Simulation summary

ZrV3N4 (space group Pm-3m); r2SCAN (remark: doubtful: the cell and its end members may not have kept one structure); energy of mixing ΔE_mix (reference states: ZrN and VN, both in space group Fm-3m): 126.8 meV atom⁻¹